Simulation summary

[DFT-r2SCAN] Ag1 La1 O1 Se1 (P4/nmm): principal component of the electric field gradient at the oxygen site = 0.32 ×10²¹ V/m², O quadrupolar asymmetry parameter ηQ = 0.00, magnitude of CQ(O) = 0.196 MHz, highest pure quadrupole resonance frequency of oxygen = 0.059 MHz, principal component of the electric field gradient at the selenium site = 9.08 ×10²¹ V/m², Se quadrupolar asymmetry parameter ηQ = 0.00